DFT results

DFT-r2SCAN predicts that the (110) facet of aluminium niobate (AlNbO$_{4}$) (#15) (8.6-Å-thick slab) has a calculated direct gap E$_{g}$,dir of 2.693 eV. r2SCAN+SOC predicts that the Te$_{S}$ defect (site 3 of 3) in Ta$_{2}$WS$_{5}$Se (#8) (1/20 substitution) has a density of electronic states g(E) within roughly 0.4 eV on either side of the Fermi level of 0.474 states/eV per atom. DFT-HSE06 predicts that the (11-20) facet of iron(II) carbodiimide (FeCN$_{2}$) (#194) (7.6-Å-thick slab) (remark: not the ground state) has a largest atomic spin magnetic moment of 3.535 μB. DFT-HSE06 predicts that SrTa2O6 (P-31m) has an enthalpy of formation of -3.11 eV/atom.